Simulation summary

With DD-r²SCAN, we obtain for a Zn atom occupying a Ga lattice site in beta-gallium sesquioxide (gallium site having 4 oxygen neighbours, mean distance 1.84 Å, excess of spin-up over spin-down worth 2 μB at charge +1 and 1 μB at charge 0, charge 0 relaxed to a metastable form) (remark: such values missed their lab check) a vertical luminescence energy for conduction-band electron capture, initial defect charge +1 of 2.67 eV and a vertical absorption energy for exciting an electron from the defect at charge 0 to the conduction band of 5.30 eV.
Calculations on a neutral N atom on Si's site in Br-terminated Si(001)-(2×1) (surface cell area 2.36 nm²) with RPBE//r²SCAN+rVV10 (remark: r2SCAN+rVV10 missed its lab check; includes a rearrangement of the surface; other bonds change too; the dopant has lost some of that site's bonds) yield an E_seg(9→1), top layer, negative = favourable of -0.63 eV.
With r2SCAN, we obtain for interstitial Na atom at an edge-type threading dislocation (a-type) in carborundum [P6_3mc] (4H polytype, b = 1/3⟨11-20⟩, line direction [0001], slip plane (1-100), lowest-energy core found, defect spacing 10.1 Å along the line) (remark: not checked against measurements) a core-site defect level (+1/0) above bulk Ev of 0.88 eV and a core-site defect level (0/-1) above bulk Ev of 1.04 eV.
Calculations on C substituting for Si at the coincidence interface of tetragonal MoSi2(110) with Ru(0001) (one solute atom per 1.24 nm², matched at 7:19 surface cells, rotated by 4.2°, Ru strained by 1.6% and 1.3%) with PBEsol (remark: the same calculation in r2SCAN missed its lab check; an idealized interface, with no sites tried inside the Ru; the conductor would break within itself first) yield a Rice-Wang change in work of separation per solute atom, solute on the Ru fracture surface (negative if embrittling) of -1.07 eV.
Calculations on an O atom (bonded to 3 Ga; 3.97 Å from the defect) at two interstitial H from a split H2 (charge 0; as one H on metal and a hydroxyl; the metals nearest to either H are Ga at 1.6 Å, Ga at 2.4 Å, Ga at 2.5 Å, Zn at 2.8 Å and Ga at 3.0 Å) in amorphous oxide of Ga and Zn in the atomic ratio 5:1 with r2SCAN (remark: such values missed their lab check; a learned potential made the glass) yield a ¹⁷O quadrupolar coupling constant C_Q of 5.21 MHz and an EFG asymmetry parameter η of 0.65.
With r²SCAN on HSE06 geometries, we obtain for a pair made of a Ga atom occupying an Al lattice site and a N atom occupying an O lattice site in α-aluminum(III) oxide (charge +2, spin 1/2, about C1 symmetry, nucleus: O with 4 Al at 1.84 to 2.01 Å, 2.41 Å from the atom with the most spin) (remark: in a test radical the isotropic part was over 25% off the all-electron value) an a_iso(¹⁷O) of -18.0 MHz and an axial component of the ¹⁷O hyperfine tensor, (A∥ − A_iso)/2 of -15.4 MHz.
Calculations on a single Rh adatom at a close-packed step of Au(100) with r²SCAN+rVV10 (remark: the adatom is metastable, as it's lower once it enters or rearranges the surface; functionals disagree on its spin) yield a d(Au)_min at the bottom of the step of 2.63 Å, a Bader charge at the step's foot of 0.19 e and an absolute Hirshfeld spin magnetic moment at the base of the step of 1.06 Bohr magnetons.
With rev-vdW-DF2 with HSE06 band edges, we obtain for interstitial Mn in hexagonal La2O3 [P-3m1] (with the pure elements as reservoirs) (remark: a lower state may be missing; not checked against measurements) a defect formation energy E^f for a mid-gap Fermi level of 2.65 eV and a lowest-formation-energy charge state at midgap of 2 e.
Calculations on CO on an otherwise clean Ru(10-10) surface (undissociated, 1.09 molecules/nm²) with RPBE yield a shortest C_ads–Ru_surf bond distance of 1.88 Å.
With r²SCAN+rVV10, we obtain for the band of the wag of BH2 bonded to Ge and Si (mixed with the bend of SiH bonded to B and two Si; one mode per cell) at the reacting site after the step BH3(g) → BH2* + H* (at the two atoms of one dimer (bare Si and bare Ge)) on H/Si(001)-(2×1) (fully covered apart from the reacting sites) (2.4 nm² supercell) (remark: other bonds also changed, which the equation doesn't show; the product may have lower forms) a portion of the band attributable to the stated motion of 72 %.
Calculations on an O atom (bonded to 3 Ga; 3.75 Å from the defect) at interstitial H (charge +1; as a hydroxyl; nearest metals Zn at 2.3 Å, Ga at 2.4 Å, Ga at 2.9 Å, Zn at 3.0 Å and Ga at 3.1 Å) in amorphous oxide of Ga and Zn in the atomic ratio 2:1 with r2SCAN (remark: such values missed their lab check; a learned potential made the glass; includes a lasting rearrangement of the glass) yield a ¹⁷O quadrupolar coupling constant C_Q of 5.24 MHz and an EFG asymmetry parameter η of 0.43.
With HSE06 on r²SCAN geometries, we obtain for an O atom (bonded to 2 In and 2 Zn; 2.86 Å from the defect) at interstitial H (charge -1; as H on metal; nearest metals In at 1.8 Å, Zn at 2.5 Å, Zn at 2.6 Å, Zn at 2.7 Å and Zn at 3.2 Å) in amorphous oxide of In and Zn in the atomic ratio 1:3 (remark: such values missed their lab check; a learned potential made the glass; usually not the lowest form at this charge) a ¹⁷O quadrupolar coupling constant C_Q of -2.56 MHz.
With PBEsol on r²SCAN geometries, we obtain for vacancy-assisted Si migration in zirconium boride [P6/mmm] (substitutional on the Zr site, paired with V_Zr) (remark: not checked against measurements; may not be converged with the cell's size) an impurity–vacancy binding energy (positive if attractive) of 0.94 eV.
With harmonic transition-state theory on optB88-vdW//rev-vdW-DF2, we obtain for the reaction N2H4* → 2 NH2* on Ir(111) precovered with 1.9 hfac per nm² (1.61 nm² cell, hfac: hexafluoroacetylacetonate) (remark: the same calculation in rev-vdW-DF2 missed its lab check on clean surfaces' barriers; the barrier may be too low, as DFT didn't follow the whole path) a log10 kf(200 °C) in s⁻¹ of 9.5, a log10 kf(300 °C) in s⁻¹ of 10.2 and a log10 kf(400 °C) in s⁻¹ of 10.7.
Calculations on the reaction C=C + NH3 → C(NH2)-CH of one molecule with one C=C bond in amorphous C96H54 (a-C:H, [H] = 36 at.%) (at one 1.36 Å bond picked for a low transition state, with the attacked C bonded to 3 C, and the double bond's other C to 3 C at angles of 117° and 124° to the bond) with r²SCAN+rVV10 (remark: not checked against measurements; the glass is a bond-switching model) yield a reactant complex energy with respect to the isolated molecule and the empty glass of 0.57 eV.
Calculations on a Si vacancy near the interface of Al2O3 on Si(001) (3.0 Å into the Si from interface 2, the lower (001) face of Si against Al2O3, at a site bonded to 4 Si) with HSE06 (remark: one site in one model; one charge is only metastable; includes a wider rearrangement of the stack; not converged with the cell's size; an unsure charge correction; this method missed its lab check) yield a thermodynamic charge-state transition energy (-2/-4) from the top of the silicon valence band of 1.18 eV, a (-2/-4) charge transition level below the CBM of Si of -0.05 eV, a -2/-4 CTL referenced to the VBM of amorphous Al2O3 of 4.59 eV and a CTL (-2/-4) depth below the a-Al2O3 CBM of 0.84 eV.
With r2SCAN, we obtain for an O atom (bonded to 1 Ga and 2 Zn; 3.04 Å from the defect) at interstitial H (charge -1; as H on metal; nearest metals Zn at 1.6 Å, Zn at 1.7 Å, Zn at 2.5 Å, Zn at 3.0 Å and Ga at 3.0 Å) in amorphous oxide of Ga and Zn in the atomic ratio 1:5 (remark: not checked against measurements; a learned potential made the glass; usually not the lowest form at this charge; includes a lasting rearrangement of the glass; without the cell's charged background, about 0.2 eV higher per unit of positive charge; with the core hole its sign may differ) an initial-state O 1s core-level shift (CLS) from the mean O binding energy in the defect-free film of -0.41 eV and an initial-state O 1s core-level binding energy shift relative to the same atom in the defect-free structure of 0.13 eV.
With r²SCAN+rVV10, we obtain for a neutral Sb atom on N's site in AlN(0001) under H coverage (H atop 3 of 4 outermost atoms, 1.00 nm² lateral cell) (remark: includes a rearrangement of the surface; its k-points omit Γ, so the gap may be too wide) a calculated band gap of the slab model including surface states for Sb located in the second atomic layer of 2.54 eV and a calculated gap of the thin slab with its surface states (with Sb in the fourth atomic layer) of 3.05 eV.
Calculations on the aqueous-phase reaction of OH⁻ with SiH2(SiH3)-SiH3 (Si cluster model) that breaks the Si-Si bond (cluster-continuum, 1 added explicit waters, etchant at 1 M, addition–elimination via an adduct) with ωB97M-V/C-PCM//B3LYP-D4 (remark: this method missed its lab check; the vibrations don't confirm a saddle; with so few waters the barrier may be far off) yield a free energy of activation ΔG_act (25 °C, max. rise from reactants or any prior minimum) of 31.0 kJ/mol and a base-10 logarithm of the per-bond Eyring rate in s⁻¹ at 25 °C and an etchant concentration of 1 mol L⁻¹ of 7.4.
With HSE06 on r²SCAN geometries, we obtain for an O atom (bonded to 4 In at 2.09 to 2.35 Å) in In2O3 in the amorphous phase (quenched structure 6, no defects) (remark: such values missed their lab check; a learned potential made the glass) a ¹⁷O quadrupolar coupling constant C_Q of -1.89 MHz.
Calculations on an O atom (bonded to 3 Ga; 3.17 Å from the defect) at an O vacancy holding two H (charge +2; as one H on metal and a hydroxyl; the missing O was bonded to 2 Ga and 1 Zn; nearest metals Ga at 1.9 Å, Ga at 2.2 Å, Zn at 2.6 Å, Ga at 3.0 Å and Ga at 3.6 Å) in non-crystalline In–Ga–Zn oxide with [In]:[Ga]:[Zn] = 1:4:1 with LAK on r²SCAN geometries (remark: such values missed their lab check; a learned potential made the glass) yield a ¹⁷O quadrupolar coupling constant C_Q of 4.45 MHz.
With rev-vdW-DF2, we obtain for the surface reaction SiH2I2_ad → SiHI2_ad + H_ad on Si-terminated CoSi2(111) in the presence of 6.3 coadsorbed I per nm² (1.12 nm² surface supercell) (remark: not checked against measurements; the layer rearranges into a lower form than its reference; the layer has a lower arrangement that the search missed) a ΔE of reaction with adsorbates at infinite separation of -0.05 eV.
Calculations on the transition state for diffusion of F into the Al-terminated RuAl(100) surface (the most weakly bound atom of an adsorbed layer of 5.6 F atoms/nm² (4 per cell), with the others left on the surface, between its most stable site up to 2.15 Å deep and that 2.15 to 4.3 Å deep) with rev-vdW-DF2 (remark: the saddle leads to a state with another adatom moved) yield a Δz of F from the topmost clean-surface atoms (positive outward) of -2.22 Å, a distance between F and the closest Al atom of 1.86 Å, a distance between F and the closest Ru atom of 2.16 Å, a distance between F and its nearest F neighbour in the adsorbed layer of 4.81 Å and a F Bader charge of -0.94 e.
Calculations on gaseous La(OH)(OiPr)2⁺ (doublet, cation of: hydroxodiisopropoxolanthanum) with ωB97X-D3(BJ) yield a ZPVE of 5.640 eV.